Calculations on Mg2NiPd in P4/mmm with r2SCAN yield an average volume per atom of 14.8 Å3/atom.
With r2SCAN+rVV10, we obtain for CdHgRbBr<sub>5</sub> in C2/c a theoretical minimum direct band gap with spin-orbit coupling of 2.33 eV.
Calculations on C<sub>16</sub>H<sub>8</sub>N<sub>6</sub> in P2<sub>1</sub>/c with r2SCAN + spin-orbit coupling yield a valence-band spin splitting of 0.00 meV, a VB spin-splitting coefficient α of 0.00 eV Å, a conduction-band spin splitting Δ<sub>c</sub> of 0.00 meV and a spin-splitting parameter α of the conduction band of 0.00 eV Å.
With r2SCAN+U, we obtain for CdCu<sub>2</sub>O<sub>3</sub> in Pmmn a distance to the convex hull of 37 meV per atom and a theoretical density of 6.80 g/cm³.